DFT results

B2 CoFe (Pm-3m) by r2SCAN → electronic DOS in a window of about ±0.2 eV centered on the Fermi energy 0.342 states/eV per atom, average Fermi velocity 6.661 10⁵ m/s, spin polarisation near the Fermi level -25.09 %, highest spin magnetic moment among all atomic sites 3.096 μB, orbital moment of the most magnetic element 0.045 μB; vs measured: ordered moment 3.05 μB (ordered CsCl type, for Fe, approximate)